Simulation summary

compound; space group; method; result
BiSb3Te6; Cm; r2SCAN+rVV10; "number of electrons in occupied 5s states per Te atom 1.9; occupied Te 5s band center relative to the valence band maximum -11.26 eV; number of electrons in occupied 5p states per Te atom 4.3; occupied Te 5p band center relative to the valence band maximum -2.76 eV"
rubidium sodium manganese bromide (Rb₂NaMnBr₆); Fm-3m, cubic; r2SCAN+U+rVV10; "number of electrons in occupied 4p states per Rb atom 6.0; band center ε_4p − E_F of occupied Rb states -9.82 eV; number of electrons in occupied 3d states per Mn atom 5.2; band center ε_3d − E_F of occupied Mn states -3.97 eV; number of electrons in occupied 4p states per Br atom 5.6; band center ε_4p − E_F of occupied Br states -1.82 eV"
praseodymium thulium sulfide (PrTm₃S₆); P2₁/m, monoclinic; r2SCAN; "number of electrons in occupied 5d states per Pr atom 1.8; number of electrons in occupied 5d states per Tm atom 1.8; number of electrons in occupied 3p states per S atom 4.7; occupied S 3p band center relative to the valence band maximum -2.24 eV"
chromium tantalum sulfide (CrTaS₄); P2/m, monoclinic; r2SCAN+rVV10; "number of electrons in occupied 3d states per Cr atom 4.8; band center ε_3d − E_F of occupied Cr states -2.30 eV; number of electrons in occupied 5d states per Ta atom 3.5; number of electrons in occupied 3p states per S atom 4.5; band center ε_3p − E_F of occupied S states -3.07 eV"
ErMo(CN)₈·4H₂O; P4/nmm, tetragonal; r2SCAN+rVV10; "number of electrons in occupied 2p states per O atom 5.0; occupied O 2p band center relative to the valence band maximum -3.80 eV; number of electrons in occupied 2p states per N atom 3.6; occupied N 2p band center relative to the valence band maximum -2.57 eV; number of electrons in occupied 1s states per H atom 0.4; occupied H 1s band center relative to the valence band maximum -6.93 eV"
K5BrCl4; C2/m; r2SCAN+rVV10; "number of electrons in occupied 3p states per K atom 6.0; occupied K 3p band center relative to the valence band maximum -11.21 eV; number of electrons in occupied 4p states per Br atom 5.8; occupied Br 4p band center relative to the valence band maximum -0.36 eV; number of electrons in occupied 3p states per Cl atom 5.8; occupied Cl 3p band center relative to the valence band maximum -0.83 eV"
calcium metasilicate; C2/c, monoclinic; r2SCAN; "number of electrons in occupied 3p states per Si atom 0.9; occupied Si 3p band center relative to the valence band maximum -4.09 eV; number of electrons in occupied 2p states per O atom 5.2; occupied O 2p band center relative to the valence band maximum -2.30 eV"
titanium niobium aluminum carbide (Ti₃NbAl₂C₂); P3m1, trigonal; r2SCAN; "number of electrons in occupied 3d states per Ti atom 2.8; band center ε_3d − E_F of occupied Ti states -2.22 eV; number of electrons in occupied 4d states per Nb atom 4.1; band center ε_4d − E_F of occupied Nb states -2.76 eV; number of electrons in occupied 3p states per Al atom 2.3; band center ε_3p − E_F of occupied Al states -2.56 eV"
Al₂FeGaHf₃Rh₂; Imm2, orthorhombic; r2SCAN; "number of electrons in occupied 5d states per Hf atom 3.0; band center ε_5d − E_F of occupied Hf states -2.60 eV; number of electrons in occupied 3d states per Fe atom 6.8; band center ε_3d − E_F of occupied Fe states -2.21 eV; number of electrons in occupied 4d states per Rh atom 8.3; band center ε_4d − E_F of occupied Rh states -3.11 eV"
ordered AgIn₀.₂₅Ga₀.₇₅; Imm2, orthorhombic; r2SCAN; "number of electrons in occupied 4d states per Ag atom 9.8; band center ε_4d − E_F of occupied Ag states -5.22 eV; number of electrons in occupied 5s states per In atom 1.2; band center ε_5s − E_F of occupied In states -5.63 eV; number of electrons in occupied 5p states per In atom 2.2; band center ε_5p − E_F of occupied In states -3.66 eV"
lithium gallium sulfide (Li₅GaS₄); P2₁/m, monoclinic; r2SCAN; "number of electrons in occupied 4s states per Ga atom 0.9; occupied Ga 4s band center relative to the valence band maximum -7.25 eV; number of electrons in occupied 4p states per Ga atom 1.8; number of electrons in occupied 3p states per S atom 5.1; occupied S 3p band center relative to the valence band maximum -1.65 eV"
zinc beryllium oxide (Zn₂BeO₃); Imm2, orthorhombic; r2SCAN; "number of electrons in occupied 3d states per Zn atom 9.9; occupied Zn 3d band center relative to the valence band maximum -4.66 eV; number of electrons in occupied 2p states per O atom 5.2; occupied O 2p band center relative to the valence band maximum -3.12 eV"
rubidium silver iodide (Rb₃AgI₂); I4/mmm, tetragonal; r2SCAN+rVV10; "number of electrons in occupied 4p states per Rb atom 6.0; occupied Rb 4p band center relative to the valence band maximum -11.17 eV; number of electrons in occupied 4d states per Ag atom 10; occupied Ag 4d band center relative to the valence band maximum -2.77 eV; number of electrons in occupied 5p states per I atom 5.7; occupied I 5p band center relative to the valence band maximum -2.24 eV"
Zr-Ni-Ag compound Zr₄NiAg; P4/mcc, tetragonal; r2SCAN; "number of electrons in occupied 4d states per Zr atom 3.1; band center ε_4d − E_F of occupied Zr states -1.43 eV; number of electrons in occupied 3d states per Ni atom 8.8; band center ε_3d − E_F of occupied Ni states -2.50 eV; number of electrons in occupied 4d states per Ag atom 9.7; band center ε_4d − E_F of occupied Ag states -5.79 eV"
silver gallium tin selenide (AgGaSnSe₄); I-4, tetragonal; r2SCAN+rVV10; "number of electrons in occupied 4d states per Ag atom 9.8; occupied Ag 4d band center relative to the valence band maximum -2.96 eV; number of electrons in occupied 4s states per Ga atom 1.0; occupied Ga 4s band center relative to the valence band maximum -7.24 eV; number of electrons in occupied 4p states per Ga atom 1.8; number of electrons in occupied 5s states per Sn atom 1.3"
imiterite Ag₂HgS₂; -; r2SCAN; "number of electrons in occupied 4d states per Ag atom 9.8; occupied Ag 4d band center relative to the valence band maximum -3.17 eV; number of electrons in occupied 5d states per Hg atom 9.9; occupied Hg 5d band center relative to the valence band maximum -6.78 eV; number of electrons in occupied 3p states per S atom 4.9; occupied S 3p band center relative to the valence band maximum -2.64 eV"
Ag₂BrCl₃Cu; R-3m, rhombohedral; r2SCAN+U; "number of electrons in occupied 4d states per Ag atom 9.8; band center ε_4d − E_F of occupied Ag states -2.44 eV; number of electrons in occupied 3d states per Cu atom 9.7; band center ε_3d − E_F of occupied Cu states -2.09 eV; number of electrons in occupied 4p states per Br atom 5.4; band center ε_4p − E_F of occupied Br states -2.74 eV"
C10H18N4O4S3; P-1; r2SCAN+rVV10; "number of electrons in occupied 2p states per N atom 3.2; occupied N 2p band center relative to the valence band maximum -4.20 eV; number of electrons in occupied 3p states per S atom 3.8; occupied S 3p band center relative to the valence band maximum -2.80 eV"
C₁₆H₁₃ClO₂S; P-1, triclinic; r2SCAN+rVV10; "number of electrons in occupied 3p states per S atom 2.8; occupied S 3p band center relative to the valence band maximum -5.28 eV; number of electrons in occupied 3p states per Cl atom 5.1; occupied Cl 3p band center relative to the valence band maximum -3.45 eV"
CrGeO₆Rh; P4₂nm, tetragonal; r2SCAN+U; "number of electrons in occupied 4p states per Ge atom 0.9; band center ε_4p − E_F of occupied Ge states -5.89 eV; number of electrons in occupied 2p states per O atom 4.9; band center ε_2p − E_F of occupied O states -3.99 eV"
C₃H₇CdNO₆; Pna2₁, orthorhombic; r2SCAN+rVV10; "number of electrons in occupied 2p states per C atom 2.0; occupied C 2p band center relative to the valence band maximum -5.73 eV; number of electrons in occupied 2p states per O atom 4.8; occupied O 2p band center relative to the valence band maximum -2.90 eV"
La-In-Bi compound LaIn₂Bi; P4/mmm, tetragonal; r2SCAN+rVV10; "number of electrons in occupied 5d states per La atom 2.4; band center ε_5d − E_F of occupied La states -2.50 eV; number of electrons in occupied 4f states per La atom 0.2; band center ε_4f − E_F of occupied La states -1.19 eV; number of electrons in occupied 5s states per In atom 1.3; band center ε_5s − E_F of occupied In states -5.06 eV"
Ti2AlSn; P4/mmm; r2SCAN; "number of electrons in occupied 5p states per Sn atom 3.0; band center ε_5p − E_F of occupied Sn states -3.80 eV"
cesium magnesium gold sulfide (CsMgAuS₂); Cmme, orthorhombic; r2SCAN+rVV10; "number of electrons in occupied 5p states per Cs atom 6.0; occupied Cs 5p band center relative to the valence band maximum -8.34 eV; number of electrons in occupied 5d states per Au atom 9.6; occupied Au 5d band center relative to the valence band maximum -3.20 eV; number of electrons in occupied 3p states per S atom 5.2; occupied S 3p band center relative to the valence band maximum -2.38 eV"
magnesium titanium oxide (Mg₃Ti₉O₂₀); P1, triclinic; r2SCAN+U; "number of electrons in occupied 3d states per Ti atom 1.9; occupied Ti 3d band center relative to the valence band maximum -5.87 eV; number of electrons in occupied 2p states per O atom 5.0; occupied O 2p band center relative to the valence band maximum -5.37 eV"
Sc-Nb-Rh-Bi compound ScNbRh₂Bi₂; Pmn2₁, orthorhombic; r2SCAN; "number of electrons in occupied 3d states per Sc atom 1.8; occupied Sc 3d band center relative to the valence band maximum -1.95 eV; number of electrons in occupied 4d states per Nb atom 4.1; occupied Nb 4d band center relative to the valence band maximum -2.48 eV; number of electrons in occupied 4d states per Rh atom 8.4; occupied Rh 4d band center relative to the valence band maximum -2.93 eV"
CInZr₂ MAX phase; -; r2SCAN; "number of electrons in occupied 2p states per C atom 3.3; band center ε_2p − E_F of occupied C states -3.18 eV"
LuAM (LuAM); -; r2SCAN; "number of electrons in occupied 5d states per Lu atom 1.2; occupied Lu 5d band center relative to the valence band maximum -2.51 eV; number of electrons in occupied 4f states per Lu atom 14; occupied Lu 4f band center relative to the valence band maximum -1.53 eV; number of electrons in occupied 3p states per Al atom 0.7; occupied Al 3p band center relative to the valence band maximum -3.15 eV"
Pr-Ga compound PrGa; Cmcm, orthorhombic; r2SCAN; "number of electrons in occupied 5d states per Pr atom 2.0; band center ε_5d − E_F of occupied Pr states -1.29 eV; number of electrons in occupied 4s states per Ga atom 1.1; band center ε_4s − E_F of occupied Ga states -5.87 eV; number of electrons in occupied 4p states per Ga atom 2.3; band center ε_4p − E_F of occupied Ga states -1.47 eV"
PdIn5; Pmma; r2SCAN; "number of electrons in occupied 4d states per Pd atom 9.3; band center ε_4d − E_F of occupied Pd states -3.69 eV; number of electrons in occupied 5s states per In atom 1.2; band center ε_5s − E_F of occupied In states -5.17 eV; number of electrons in occupied 5p states per In atom 1.8; band center ε_5p − E_F of occupied In states -3.58 eV"
CaNbO₇Si₂; C2, monoclinic; r2SCAN; "number of electrons in occupied 4d states per Nb atom 2.8; occupied Nb 4d band center relative to the valence band maximum -5.16 eV; number of electrons in occupied 3p states per Si atom 0.9; occupied Si 3p band center relative to the valence band maximum -7.54 eV; number of electrons in occupied 2p states per O atom 5.1; occupied O 2p band center relative to the valence band maximum -5.90 eV"
C₁₃H₁₄N₂O₄; P2₁, monoclinic; r2SCAN+rVV10; "number of electrons in occupied 2p states per C atom 2.6; occupied C 2p band center relative to the valence band maximum -5.81 eV; number of electrons in occupied 1s states per H atom 0.6; occupied H 1s band center relative to the valence band maximum -6.13 eV; number of electrons in occupied 2p states per O atom 4.5; occupied O 2p band center relative to the valence band maximum -4.47 eV"